* Ga7Pb2 in P-31m: DFT (r2SCAN) volumetric mass density 7.41 g/cm³, energy above the convex hull of competing phases 161 meV per atom, cohesion energy 2.67 eV/atom, DOS(EF) 0.37 per eV per atom
* HgZrS2 in P-1: rev-vdW-DF2 volumetric mass density 5.82 g/cm³, DOS(EF) 0.24 per eV per atom
* CuGe2As3 in Cc: DFT (PBEsol) volumetric mass density 5.50 g/cm³, energy above the convex hull of competing phases 12 meV per atom, DOS(EF) 0.06 per eV per atom
* PbGeTe2 in Pm: r²SCAN+rVV10 volumetric mass density 6.94 g/cm³, energy above the convex hull of competing phases 55 meV per atom, cohesion energy 3.27 eV/atom
* Li2Tl2GeTe4 in Ibam: r²SCAN+rVV10 volumetric mass density 6.01 g/cm³, energy above the convex hull of competing phases 33 meV per atom, cohesion energy 2.96 eV/atom
* Cu2ZnSiTe2S2 in P1: DFT (r2SCAN) volumetric mass density 5.12 g/cm³, energy above the convex hull of competing phases 51 meV per atom, cohesion energy 3.46 eV/atom
* Zn2SnGeN4 in Pmn21: DFT (r2SCAN) volumetric mass density 6.36 g/cm³, energy above the convex hull of competing phases 11 meV per atom, cohesion energy 3.86 eV/atom
* ZnScGaO4 in R3m: DFT (r2SCAN) volumetric mass density 5.14 g/cm³, energy above the convex hull of competing phases 36 meV per atom, cohesion energy 5.40 eV/atom
* As16S17 in P2: r²SCAN+rVV10 volumetric mass density 3.37 g/cm³, energy above the convex hull of competing phases 26 meV per atom, cohesion energy 3.21 eV/atom
* Nb4AlC3 in P63/mmc: DFT (r2SCAN) volumetric mass density 6.95 g/cm³, energy above the convex hull of competing phases 12 meV per atom, cohesion energy 7.17 eV/atom, DOS(EF) 0.28 per eV per atom; vs measured: density 7.09 g/cm³ (413 MAX phase, theoretical density from lattice parameters)
* Ag2Pd14Te9 in I4/m: DFT (PBEsol) volumetric mass density 10.08 g/cm³, energy above the convex hull of competing phases 23 meV per atom, DOS(EF) 0.38 per eV per atom; vs measured: density 9.9 g/cm³ (lukkulaisvaaraite, measured on synthetic sample)
* Ti6N5 in C2/m: DFT (PBEsol) volumetric mass density 5.33 g/cm³, energy above the convex hull of competing phases -37 meV per atom, DOS(EF) 0.44 per eV per atom
* NaFe3Al9 in C2/m: DFT (r2SCAN) volumetric mass density 3.66 g/cm³, energy above the convex hull of competing phases 60 meV per atom, cohesion energy 3.79 eV/atom, DOS(EF) 0.44 per eV per atom
* Ca2Ni2Cu in Cmce: r²SCAN+rVV10 volumetric mass density 4.81 g/cm³, energy above the convex hull of competing phases 10 meV per atom, cohesion energy 3.77 eV/atom, DOS(EF) 0.53 per eV per atom
* SrH2Cl4 in Fdd2: DFT (r2SCAN) volumetric mass density 2.12 g/cm³, energy above the convex hull of competing phases 45 meV per atom, cohesion energy 3.18 eV/atom
* Cu2HgSnTe3Se in Cm: r²SCAN+rVV10 volumetric mass density 6.66 g/cm³, energy above the convex hull of competing phases 16 meV per atom, cohesion energy 3.03 eV/atom, DOS(EF) 0.03 per eV per atom
* zinc silicate-II: DFT (r2SCAN) volumetric mass density 4.67 g/cm³, energy above the convex hull of competing phases 16 meV per atom, cohesion energy 4.96 eV/atom; vs measured: Zn2SiO4 (willemite, R-3): density 4 g/cm³ (specific gravity of mineral)
* Ba6Ga2O in P21/c: DFT (r2SCAN) volumetric mass density 4.67 g/cm³, energy above the convex hull of competing phases 21 meV per atom, cohesion energy 3.13 eV/atom, DOS(EF) 0.76 per eV per atom
* Cd(H2PO2)2 in C2/c: r²SCAN+rVV10 volumetric mass density 3.13 g/cm³, energy above the convex hull of competing phases 50 meV per atom, cohesion energy 3.85 eV/atom
* orthorhombic MnCoSi in Pnma: DFT (r2SCAN) volumetric mass density 6.55 g/cm³, energy above the convex hull of competing phases -11 meV per atom, cohesion energy 4.67 eV/atom, DOS(EF) 0.21 per eV per atom
* Li5Au6Ge in Immm: DFT (r2SCAN) volumetric mass density 11.77 g/cm³, energy above the convex hull of competing phases 21 meV per atom, cohesion energy 3.14 eV/atom, DOS(EF) 0.20 per eV per atom
* TaV3Ga2C2 in P3m1: DFT (r2SCAN) volumetric mass density 8.29 g/cm³, energy above the convex hull of competing phases 19 meV per atom, cohesion energy 5.93 eV/atom, DOS(EF) 0.52 per eV per atom
* SrCo2Ga3 in Cmcm: DFT (r2SCAN) volumetric mass density 6.69 g/cm³, energy above the convex hull of competing phases 31 meV per atom, cohesion energy 3.63 eV/atom, DOS(EF) 0.52 per eV per atom
* Mg2ZnTe3 in Cc: r²SCAN+rVV10 volumetric mass density 4.35 g/cm³, energy above the convex hull of competing phases 14 meV per atom, cohesion energy 2.97 eV/atom
* PbTi3N2 in P63/mmc: DFT (r2SCAN) volumetric mass density 7.96 g/cm³, energy above the convex hull of competing phases 106 meV per atom, cohesion energy 5.69 eV/atom, DOS(EF) 0.72 per eV per atom
* Y3AgN in Imma: DFT (r2SCAN) volumetric mass density 5.96 g/cm³, energy above the convex hull of competing phases -5 meV per atom, cohesion energy 4.92 eV/atom, DOS(EF) 0.76 per eV per atom
* half-Heusler ErNiBi: hybrid DFT (HSE06) volumetric mass density 11.10 g/cm³, energy above the convex hull of competing phases -134 meV per atom
* Ca4GaSi3 in Pmm2: r²SCAN+rVV10 volumetric mass density 2.70 g/cm³, energy above the convex hull of competing phases -2 meV per atom, cohesion energy 3.91 eV/atom, DOS(EF) 0.22 per eV per atom
* C15 ScCo2: DFT (r2SCAN) volumetric mass density 6.59 g/cm³, energy above the convex hull of competing phases -49 meV per atom, cohesion energy 4.77 eV/atom, DOS(EF) 0.99 per eV per atom
* ScAg5 in P-62m: DFT (r2SCAN) volumetric mass density 9.06 g/cm³, energy above the convex hull of competing phases 56 meV per atom, cohesion energy 3.16 eV/atom, DOS(EF) 0.56 per eV per atom
* Hf2TaMn3 in P63/mmc: DFT (r2SCAN) volumetric mass density 11.67 g/cm³, energy above the convex hull of competing phases 12 meV per atom, cohesion energy 5.19 eV/atom, DOS(EF) 0.75 per eV per atom
* ZnCrP2O7 in P-1: r²SCAN+U volumetric mass density 3.96 g/cm³, energy above the convex hull of competing phases 28 meV per atom